Computed values

Within r2SCAN with HSE06 band edges, Nb-site Ag in B-niobia (space group C2/c, no. 15) (remark: such peaks were too low in GaN) is found to have a luminescence peak if a centre of charge -3 captures a hole radiatively of 1.42 eV.
Within r2SCAN with HSE06 band edges, a F interstitial in Al8SbAs7 (space group F-43m, no. 216) (an ordered alloy) (remark: a lower state may be missing; such peaks were too low in GaN) is found to have a luminescence peak if a centre of charge 0 captures an electron radiatively of 1.37 eV.
Hf-site Au in hafnon (hafnium orthosilicate) was studied in r2SCAN with HSE06 band edges (remark: such peaks were too low in GaN), where its luminescence peak if a centre of charge -1 captures an electron radiatively equals 3.31 eV.
A Ta interstitial in MgZn7Se8 (space group F-43m, no. 216) (an ordered alloy) was studied in r2SCAN with HSE06 band edges (remark: a lower state may be missing; such peaks were too low in GaN), where its luminescence peak if a centre of charge +1 captures a hole radiatively equals 1.44 eV.